Relaxed structures from a DFT study of interstitial Mg at the threading screw (c-type) dislocation in AlN (P63mc)

They can include metastable forms and reference structures, such as a clean host or a free molecule. Learned potentials proposed many of the starting structures, and made any amorphous part.

The defect in the dipole's cell (Al336MgN336, charge -2), relaxed in r2SCAN:
673
Lattice="17.0646 -18.8737 2.4891 20.2065 18.8737 -2.4891 0 0 9.9566" pbc="T T T"
N 26.647 11.686 -1.431
N 15.864 14.319 -1.357
N 17.387 11.668 -1.341
N 20.461 11.702 -1.219
N 23.553 11.707 -1.249
N 18.921 14.41 -1.137
N 22.017 14.411 -1.078
Al 14.23 9.889 -1.008
Al 26.668 9.88 -0.886
N 20.466 17.115 -0.852
Al 15.791 7.224 -0.809
Al 17.349 9.887 -0.763
Al 15.805 12.543 -0.838
Al 25.086 7.218 -0.744
Al 20.444 9.901 -0.656
Al 23.551 9.904 -0.696
Al 25.122 12.581 -0.691
Al 18.885 7.198 -0.633
Al 21.983 7.211 -0.61
Al 18.898 12.596 -0.643
Al 22.007 12.595 -0.592
Al 17.338 15.292 -0.574
Al 17.327 4.508 -0.533
Al 23.514 4.529 -0.488
Al 20.421 4.51 -0.437
Al 20.456 15.288 -0.431
Al 18.872 1.813 -0.198
Al 21.947 1.816 -0.172
Al 24.975 1.848 -0.228
N 4.928 4.516 -0.125
Al 1.826 0.888 0.043
Al 17.31 -0.88 0.121
Al 20.426 -0.88 0.123
Al 4.912 0.885 0.065
Al 32.858 0.884 0.053
Al 36.003 0.878 0.053
N 32.831 4.492 0.103
N 7.985 4.623 0.094
Al 14.117 -0.924 0.213
Al 23.527 -0.873 0.187
Al 7.946 0.929 0.241
N 9.334 2.084 0.171
N 28.078 -2.009 0.33
Al 26.595 -0.906 0.397
N 9.597 7.213 0.415
Al 15.773 -3.582 0.506
Al 6.46 3.6 0.469
N 11.074 -4.508 0.595
Al 25.089 -3.581 0.606
N 29.692 4.449 0.618
N 11.154 4.51 0.598
N 11.154 9.893 0.57
N 29.788 -4.521 0.716
Al 11.056 1.498 0.676
Al 31.316 3.448 0.739
Al 12.671 -3.536 0.826
Al 7.98 6.356 0.813
N 12.703 7.205 0.776
Al 26.619 -6.311 0.945
Al 29.765 -1.31 0.948
Al 9.447 3.777 0.884
N 28.181 7.184 0.857
N 14.258 9.889 0.892
N 7.986 -4.489 1.042
N 31.521 -1.965 1.023
N 12.861 1.964 1.048
N 26.633 9.879 1.014
Al 28.122 -3.687 1.053
N 26.55 4.544 1.143
N 14.267 4.555 1.114
N 15.806 7.208 1.091
N 17.359 9.893 1.134
N 15.822 12.576 1.056
Al 11.135 -6.295 1.168
N 9.57 -1.743 1.21
Al 29.779 6.24 1.221
Al 11.113 6.31 1.181
N 25.05 7.22 1.152
N 20.44 9.907 1.244
N 23.53 9.913 1.203
N 25.098 12.6 1.211
Al 9.572 -9.001 1.297
Al 29.745 -6.301 1.3
N 4.911 -4.472 1.327
N 18.883 7.188 1.266
N 21.964 7.208 1.29
Al 12.67 9.002 1.336
N 18.909 12.612 1.256
N 22.001 12.612 1.307
N 17.369 15.32 1.321
N 17.323 4.476 1.365
N 23.48 4.518 1.41
Al 28.223 8.969 1.446
Al 8.021 -6.306 1.537
Al 9.572 -3.624 1.5
N 6.442 -1.774 1.51
N 34.417 -1.733 1.534
N 27.942 1.856 1.506
N 20.406 4.487 1.463
Al 14.232 11.685 1.481
N 20.465 15.311 1.467
Al 31.337 -3.677 1.594
N 3.364 -1.766 1.636
N 15.748 1.747 1.603
Al 12.693 3.682 1.571
Al 28.125 3.675 1.643
Al 14.227 6.346 1.592
Al 26.63 6.331 1.642
Al 15.785 9.006 1.631
N 18.846 1.773 1.703
N 21.922 1.786 1.73
N 24.918 1.837 1.651
Al 25.093 9.002 1.715
Al 26.657 11.649 1.651
Al 17.347 11.686 1.739
Al 15.796 14.373 1.704
Al 17.322 6.299 1.83
Al 18.888 8.993 1.804
Al 21.989 9.006 1.836
Al 23.553 11.695 1.83
Al 6.477 -3.61 1.899
N 1.822 0.93 1.942
N 35.983 0.939 1.944
Al 15.757 3.607 1.936
Al 20.427 6.303 1.931
Al 23.524 6.322 1.879
Al 20.445 11.698 1.858
Al 18.891 14.396 1.939
Al 3.364 -3.596 2.049
N 17.295 -0.93 2.016
N 20.416 -0.92 2.024
N 4.916 0.933 1.97
N 32.772 1.024 1.992
Al 25.046 3.651 2.013
Al 22.006 14.388 2
N 14.09 -0.978 2.134
N 23.526 -0.908 2.09
Al 32.784 -0.894 2.133
Al 29.266 0.652 2.131
N 7.95 0.939 2.103
Al 18.862 3.605 2.104
Al 21.963 3.614 2.127
Al 7.896 -0.888 2.209
Al 10.69 -0.735 2.19
Al 14.121 0.946 2.206
Al 20.45 17.078 2.225
N 18.888 -14.365 2.292
N 18.874 -3.608 2.286
N 21.993 -3.603 2.326
Al 1.806 -0.904 2.331
Al 4.903 -0.909 2.311
N 26.63 -0.886 2.285
Al 35.958 -0.899 2.301
Al 26.439 0.978 2.317
N 15.768 -14.362 2.35
N 15.754 -3.619 2.402
Al 17.298 0.91 2.364
Al 20.4 0.915 2.414
Al 23.473 0.931 2.441
N 10.964 0.983 2.427
N 6.479 3.624 2.374
N 17.326 -11.68 2.482
N 20.437 -11.669 2.472
N 18.881 -8.982 2.517
N 17.323 -6.297 2.498
N 20.436 -6.287 2.462
N 25.115 -3.612 2.499
N 14.205 -11.679 2.644
N 23.529 -11.635 2.609
N 15.771 -9.001 2.615
N 21.988 -8.967 2.567
N 23.552 -6.289 2.578
Al 3.366 1.787 2.64
N 14.212 -6.342 2.686
N 12.644 -3.687 2.731
Al 15.742 -1.77 2.745
Al 18.871 -1.778 2.697
Al 21.989 -1.769 2.74
Al 34.408 1.789 2.652
N 9.552 3.694 2.742
N 31.295 3.689 2.666
N 8.026 6.329 2.713
Al 17.331 -15.288 2.815
Al 20.432 -15.289 2.825
N 25.105 -8.981 2.761
N 26.659 -6.305 2.846
N 29.804 -1.11 2.848
Al 6.442 1.788 2.758
Al 14.225 -15.297 2.932
N 11.073 -11.69 2.944
N 12.643 -8.998 2.86
Al 20.441 -4.467 2.946
N 28.204 -3.66 2.949
Al 25.108 -1.757 2.9
Al 18.884 -12.59 3.005
Al 17.335 -4.477 2.982
Al 9.494 1.848 3.037
Al 4.915 4.492 2.95
Al 15.78 -12.595 3.085
Al 21.977 -12.578 3.072
Al 17.34 -9.895 3.128
Al 20.435 -9.878 3.108
Al 18.89 -7.177 3.08
Al 21.986 -7.163 3.125
N 11.089 -6.308 3.068
Al 23.55 -4.461 3.061
Al 32.89 4.527 3.143
N 11.154 6.278 3.081
N 29.74 6.317 3.123
Al 23.521 -9.857 3.238
N 9.536 -8.995 3.195
Al 15.797 -7.207 3.189
N 29.784 -6.3 3.198
Al 14.249 -4.544 3.179
Al 31.336 1.952 3.231
Al 7.979 4.527 3.225
N 12.706 8.97 3.237
Al 12.666 -12.607 3.307
Al 14.232 -9.899 3.295
Al 25.08 -7.177 3.319
Al 12.735 -1.965 3.323
N 28.192 8.994 3.347
N 7.963 -6.332 3.437
Al 26.614 -4.492 3.37
N 9.433 -3.729 3.37
Al 28.285 -1.848 3.412
N 14.278 11.654 3.38
Al 26.633 -9.868 3.497
Al 12.683 -7.212 3.463
N 31.35 -3.598 3.483
N 12.662 3.519 3.47
N 28.056 3.829 3.491
N 14.241 6.27 3.486
N 26.583 6.374 3.539
Al 9.564 7.2 3.487
N 15.81 8.969 3.529
Al 11.122 -9.915 3.59
Al 28.189 -7.18 3.623
N 25.07 9.018 3.614
N 17.386 11.662 3.634
N 26.64 11.674 3.552
N 15.887 14.329 3.59
Al 11.108 -4.521 3.659
N 29.609 1.413 3.74
Al 11.07 4.499 3.696
Al 29.745 4.528 3.697
N 17.338 6.268 3.729
N 18.906 8.974 3.703
N 21.988 9.002 3.737
Al 11.122 9.893 3.651
N 23.551 11.711 3.73
Al 9.571 -7.219 3.821
Al 29.744 -4.507 3.804
N 6.44 -3.576 3.808
N 10.974 -1.38 3.795
N 15.773 3.561 3.826
N 20.428 6.283 3.83
N 23.506 6.314 3.778
N 20.463 11.697 3.758
N 18.934 14.396 3.84
N 3.352 -3.568 3.948
N 25.02 3.653 3.908
Al 12.658 7.193 3.867
Al 28.214 7.197 3.928
N 22.023 14.41 3.901
N 32.832 -0.813 4.036
N 18.866 3.576 4.001
N 21.953 3.59 4.026
Al 14.229 9.877 3.973
N 7.919 -0.87 4.057
N 14.112 0.863 4.122
N 26.504 1.06 4.117
Al 26.663 9.876 4.096
Al 15.809 12.55 4.128
N 20.491 17.108 4.124
Al 7.975 -4.599 4.157
Al 9.297 -2.061 4.195
Al 31.14 -1.787 4.165
N 1.813 -0.873 4.23
N 4.897 -0.874 4.21
N 35.977 -0.865 4.194
Al 27.956 2.097 4.226
Al 14.188 4.488 4.168
Al 15.77 7.19 4.169
Al 25.071 7.238 4.238
Al 17.342 9.877 4.212
N 17.293 0.877 4.256
N 20.404 0.886 4.311
N 23.493 0.9 4.338
Al 12.449 1.767 4.285
Al 26.577 4.625 4.256
Al 18.875 7.192 4.343
Al 20.44 9.898 4.322
Al 23.545 9.91 4.284
Al 18.901 12.586 4.334
Al 25.122 12.584 4.288
Al 4.908 -4.501 4.405
Al 17.301 4.496 4.442
Al 21.974 7.213 4.371
Al 22.007 12.595 4.386
Al 17.359 15.272 4.407
N 3.409 1.817 4.539
N 34.522 1.861 4.534
Al 20.414 4.506 4.54
Al 23.505 4.536 4.495
Al 20.465 15.283 4.545
Al 6.443 -1.809 4.645
N 15.805 -1.825 4.641
N 18.89 -1.807 4.596
N 21.996 -1.8 4.64
Al 34.362 -1.784 4.588
Al 15.697 1.803 4.621
N 20.44 -15.255 4.725
N 17.331 -15.249 4.714
Al 3.356 -1.804 4.721
N 6.538 1.812 4.659
N 14.215 -15.228 4.825
N 20.451 -4.491 4.847
N 25.096 -1.84 4.767
Al 18.848 1.811 4.773
Al 21.96 1.82 4.814
Al 25.051 1.865 4.76
N 18.89 -12.569 4.905
N 17.339 -4.503 4.882
N 9.718 1.856 4.895
N 4.954 4.506 4.853
N 15.775 -12.562 4.985
N 21.995 -12.563 4.973
N 17.34 -9.888 5.027
N 20.445 -9.875 5.009
N 18.895 -7.187 4.98
N 22.004 -7.18 5.026
N 23.575 -4.5 4.963
Al 1.845 0.891 5.018
Al 36.031 0.898 5.009
N 32.938 4.655 5.041
Al 17.329 -17.082 5.113
N 23.55 -9.866 5.137
N 15.798 -7.224 5.087
N 14.274 -4.615 5.075
Al 17.348 -0.881 5.089
Al 20.445 -0.877 5.104
Al 4.952 0.883 5.054
Al 33.02 0.936 5.098
N 31.644 2.136 5.062
N 8.066 4.518 5.116
N 12.658 -12.529 5.196
N 14.219 -9.872 5.193
N 25.12 -7.189 5.217
N 12.917 -2.079 5.158
Al 14.307 -0.927 5.239
Al 23.576 -0.882 5.165
Al 8.144 0.922 5.168
N 26.706 -4.489 5.263
N 28.615 -1.818 5.328
Mg 26.757 -0.735 5.329
Al 15.78 -14.39 5.434
Al 18.884 -14.389 5.371
N 26.666 -9.887 5.395
N 12.657 -7.206 5.365
Al 18.9 -3.573 5.365
Al 22.01 -3.565 5.401
N 9.611 7.198 5.384
N 11.097 -9.884 5.491
N 28.232 -7.206 5.522
Al 20.446 -6.266 5.54
Al 15.799 -3.596 5.467
Al 6.486 3.583 5.464
N 11.156 9.88 5.549
Al 17.34 -11.692 5.561
Al 20.434 -11.68 5.55
Al 18.892 -8.979 5.594
Al 21.985 -8.964 5.647
Al 17.349 -6.283 5.572
N 11.096 -4.506 5.559
Al 25.114 -3.536 5.593
Al 29.923 1.459 5.561
N 11.178 4.503 5.589
N 29.729 4.538 5.584
Al 14.236 -11.679 5.714
Al 23.519 -11.66 5.696
Al 15.802 -9.003 5.694
N 9.543 -7.202 5.721
Al 23.549 -6.263 5.659
N 29.835 -4.555 5.694
Al 11.188 -1.506 5.65
Al 25.088 -8.971 5.839
Al 14.275 -6.352 5.778
Al 9.583 3.528 5.806
Al 31.442 3.823 5.783
Al 8.021 6.299 5.783
N 12.701 7.189 5.762
N 28.178 7.212 5.833
Al 12.682 -9.001 5.938
Al 26.651 -6.268 5.918
Al 12.805 -3.777 5.861
N 14.262 9.87 5.87
Al 11.126 -11.686 6.028
Al 28.259 -3.56 6.002
N 9.382 -1.965 6.008
N 26.641 9.905 5.996
N 15.85 12.53 6.026
Al 11.135 -6.31 6.132
N 7.974 -4.553 6.061
N 31.477 -1.883 6.102
N 28.151 1.899 6.091
N 14.258 4.484 6.051
N 26.584 4.55 6.149
N 15.802 7.184 6.064
N 25.061 7.222 6.136
N 17.366 9.87 6.11
N 12.677 1.736 6.219
Al 11.111 6.287 6.17
Al 29.769 6.292 6.216
N 18.889 7.18 6.243
N 20.447 9.899 6.223
N 23.537 9.915 6.183
N 18.921 12.597 6.236
N 25.109 12.612 6.187
Al 9.576 -9 6.272
Al 29.753 -6.31 6.294
N 4.912 -4.467 6.305
N 17.329 4.477 6.344
N 21.976 7.197 6.271
Al 12.672 8.989 6.315
N 22.01 12.611 6.286
N 17.391 15.293 6.316
N 20.423 4.48 6.441
N 23.516 4.486 6.394
Al 28.224 8.99 6.427
N 20.48 15.306 6.445
Al 8.017 -6.345 6.539
Al 9.551 -3.686 6.528
Al 31.363 -3.677 6.522
N 34.474 -1.781 6.486
N 6.492 -1.746 6.542
N 15.806 1.775 6.525
Al 12.674 3.619 6.505
Al 14.223 6.3 6.545
Al 14.243 11.666 6.454
N 3.385 -1.764 6.622
Al 28.151 3.627 6.6
Al 26.643 6.335 6.635
Al 15.786 8.987 6.604
Al 26.679 11.685 6.63
Al 29.947 -1.066 6.659
N 25.143 1.747 6.672
N 18.88 1.775 6.674
N 21.986 1.778 6.711
Al 25.102 9.01 6.695
Al 17.365 11.657 6.717
Al 15.846 14.293 6.701
Al 17.327 6.296 6.808
Al 18.896 8.983 6.783
Al 21.998 9 6.815
Al 20.457 11.691 6.837
Al 23.565 11.699 6.807
Al 6.484 -3.605 6.878
N 1.87 0.93 6.918
N 4.969 0.934 6.948
N 33.17 0.923 6.938
N 36.087 0.937 6.909
Al 15.767 3.61 6.913
Al 20.435 6.297 6.909
Al 23.541 6.305 6.855
Al 18.914 14.381 6.92
N 17.377 -17.045 7.007
Al 3.371 -3.594 7.031
N 17.343 -0.929 6.995
N 20.45 -0.919 7.005
Al 25.098 3.602 6.99
Al 22.022 14.387 6.978
N 14.299 -0.944 7.105
N 23.588 -0.929 7.072
Al 32.915 -0.901 7.091
N 30.4 0.663 7.076
N 8.167 0.978 7.088
Al 18.875 3.605 7.078
Al 21.984 3.606 7.109
Al 8.121 -0.947 7.155
Al 11.578 0.703 7.194
Al 14.361 0.882 7.22
Al 20.475 17.074 7.201
N 18.903 -14.364 7.271
N 15.793 -14.349 7.334
N 18.891 -3.607 7.266
N 22.006 -3.604 7.302
Al 1.828 -0.904 7.309
Al 4.943 -0.907 7.294
Al 35.99 -0.902 7.264
Al 17.347 0.912 7.337
N 20.444 -6.289 7.441
N 15.779 -3.621 7.374
N 11.271 -1.014 7.42
N 26.826 -0.99 7.41
Al 20.442 0.915 7.388
Al 23.57 0.913 7.397
Al 26.796 0.914 7.434
N 6.504 3.621 7.359
N 17.34 -11.673 7.461
N 20.449 -11.674 7.452
N 18.89 -8.982 7.495
N 21.997 -8.978 7.547
N 17.335 -6.297 7.474
N 25.13 -3.613 7.496
N 23.555 -11.669 7.592
N 14.236 -11.629 7.616
N 15.784 -8.984 7.594
N 23.558 -6.293 7.558
Al 3.404 1.788 7.615
Al 31.665 1.85 7.647
N 31.343 3.712 7.627
N 25.109 -8.993 7.737
N 14.23 -6.326 7.679
N 12.7 -3.702 7.721
Al 18.902 -1.776 7.679
Al 22.023 -1.769 7.712
Al 6.52 1.771 7.694
Al 34.577 1.791 7.68
N 9.611 3.681 7.71
N 8.039 6.34 7.675
Al 17.346 -15.286 7.795
Al 20.449 -15.29 7.802
N 12.65 -8.979 7.84
N 26.665 -6.331 7.81
Al 15.816 -1.786 7.767
Al 14.241 -15.27 7.901
N 11.087 -11.656 7.937
Al 20.452 -4.468 7.924
N 28.248 -3.713 7.884
Al 25.177 -1.755 7.863
Al 4.929 4.486 7.933
Al 18.893 -12.59 7.984
N 11.093 -6.28 8.034
Al 17.35 -4.481 7.957
Al 23.557 -4.464 8.036
Al 12.76 -1.859 8.03
Al 15.791 -12.58 8.058
Al 21.989 -12.588 8.053
Al 17.347 -9.89 8.107
Al 20.441 -9.882 8.087
Al 18.897 -7.178 8.058
Al 21.992 -7.17 8.103
N 11.158 6.302 8.071
N 29.723 6.264 8.118
Al 23.532 -9.878 8.214
N 9.538 -8.969 8.174
Al 15.809 -7.197 8.176
N 29.79 -6.327 8.192
Al 14.278 -4.526 8.207
Al 8.008 4.542 8.155
Al 32.906 4.513 8.17
N 12.708 8.984 8.214
Al 12.715 -12.516 8.303
Al 14.247 -9.868 8.276
Al 25.084 -7.19 8.291
Al 26.639 -4.524 8.31
Al 9.526 1.96 8.295
N 28.192 8.98 8.328
Al 12.687 -7.195 8.437
N 8.002 -6.271 8.434
N 31.437 -3.749 8.411
N 9.585 -3.527 8.425
Al 28.166 -1.947 8.443
N 12.813 3.723 8.373
N 14.281 6.327 8.446
N 14.273 11.665 8.353
Al 26.635 -9.884 8.473
N 29.907 -1.339 8.546
N 28.065 3.593 8.497
N 26.601 6.322 8.527
Al 9.565 7.205 8.47
N 15.818 8.991 8.504
Al 11.124 -9.886 8.574
Al 28.189 -7.194 8.605
N 25.08 9.008 8.591
Al 11.121 9.892 8.628
Al 11.178 -4.504 8.658
Al 29.74 4.437 8.678
Al 11.142 4.519 8.656
N 17.349 6.279 8.71
N 18.91 8.979 8.683
N 21.992 9 8.714
Al 9.587 -7.195 8.812
Al 29.77 -4.522 8.766
N 6.47 -3.56 8.769
N 11.28 1.361 8.786
N 15.801 3.575 8.823
N 20.435 6.284 8.808
N 23.515 6.303 8.752
Al 12.674 7.211 8.833
N 3.371 -3.567 8.929
N 25.018 3.603 8.879
Al 28.216 7.177 8.916
N 32.95 -0.875 8.97
Al 29.929 0.559 8.966
N 18.88 3.577 8.977
N 21.956 3.587 9.006
Al 8.055 -4.49 9.117
Al 31.507 -2.026 9.141
N 8.133 -0.865 9.069
N 14.332 0.863 9.065
Al 9.799 -1.767 9.224
N 1.836 -0.875 9.209
N 4.952 -0.873 9.187
N 36.01 -0.872 9.167
N 17.343 0.876 9.235
Al 12.953 2.055 9.194
Al 26.61 4.538 9.213
Al 14.268 4.597 9.168
N 20.405 0.881 9.284
N 23.453 0.875 9.285
N 26.439 0.868 9.324
Al 4.938 -4.489 9.381
N 3.379 1.819 9.514
N 31.376 1.801 9.522
Al 6.548 -1.802 9.563
N 18.862 -1.808 9.579
N 21.978 -1.81 9.612
Al 34.429 -1.798 9.585
N 6.455 1.829 9.588
Al 28.006 1.819 9.575
N 34.46 1.816 9.578
N 20.457 -15.254 9.702
N 17.351 -15.247 9.697
Al 3.391 -1.802 9.691
N 15.726 -1.81 9.668
Al 15.8 1.809 9.664
N 14.24 -15.237 9.81
N 20.435 -4.491 9.825
N 25.073 -1.836 9.766
N 18.892 -12.565 9.884
N 17.313 -4.496 9.86
N 23.549 -4.505 9.936
N 12.548 -1.861 9.888
N 15.779 -12.554 9.959
N 21.999 -12.568 9.953
N 17.333 -9.877 10.007
N 20.441 -9.875 9.987
N 18.882 -7.183 9.96
N 21.993 -7.182 10.003
Al 17.388 -17.082 10.096
N 23.544 -9.872 10.112
N 15.772 -7.194 10.073
N 14.194 -4.518 10.097
N 12.671 -12.538 10.203
N 14.215 -9.868 10.176
N 25.098 -7.213 10.191
N 26.641 -4.577 10.211
Al 18.897 -14.384 10.349
N 12.641 -7.2 10.336
Al 18.882 -3.573 10.343
Al 15.795 -14.378 10.406
N 26.663 -9.886 10.374
Al 21.991 -3.569 10.382
Al 17.341 -11.685 10.539
Al 20.437 -11.68 10.529
N 11.089 -9.893 10.472
N 28.22 -7.21 10.506
Al 20.437 -6.266 10.518
Al 18.888 -8.976 10.573
Al 21.981 -8.966 10.623
Al 17.336 -6.276 10.555
Al 23.537 -6.27 10.634
Al 14.243 -11.675 10.705
Al 23.523 -11.663 10.666
Al 15.791 -8.986 10.675
N 9.545 -7.197 10.709
Al 25.078 -8.983 10.817
Al 14.232 -6.3 10.751
Al 12.675 -8.997 10.917
Al 11.113 -11.705 11.006
N 17.349 -17.054 11.996
